Compound  Symmetry  System  Theory  Remark  Surface energy γ [J/m^2]
ordered In0.5Ga0.5Sb  Pmc21  (130) facet  r2SCAN+rVV10  -  0.5
La5Th3Ge6  P1  (11-1) facet  DFT (r2SCAN)  -  1.0
Eu4ZrN4  C2/m  (101) facet  DFT (r2SCAN)  -  0.8
scheelite-type ScVO4  I41/a  (001) surface  DFT (r2SCAN)  -  0.7
MgCd2BeTe4  I-4  (110) facet  DFT-PBEsol  -  0.3
Ti3AlGeSi4  Cmc21  (113) facet  DFT (r2SCAN)  -  1.7
Cu3HfTa3O12  R-3  (02-21) surface  DFT (r2SCAN)  -  1.2
Sr20Ge11  Amm2  (110) facet  DFT (r2SCAN)  -  0.6
K2(NO2)(NO3)  P1  (100) surface  DFT (r2SCAN)  perhaps lowered by a distortion  0.2
AlSi2C2N  P3m1  (01-14) facet  DFT (r2SCAN)  may be polar  2.9
trivanadium heptoxide  C2  (100) facet  DFT (r2SCAN)  -  0.2
CuZn2GaTe4  I-4  (102) facet  DFT (r2SCAN)  -  0.3
Tb2Ge2O7  C2/m  (20-1) surface  DFT (r2SCAN)  -  1.1
Ba5Ru2O9I2  R-3m  (10-17) facet  r2SCAN+rVV10  perhaps lowered by a distortion  0.8
Rh2ZnTe  I4/mmm  (112) facet  DFT (r2SCAN)  -  0.4
CdSnO2(OH)2  Cm  (201) facet  DFT (r2SCAN)  may be polar  0.8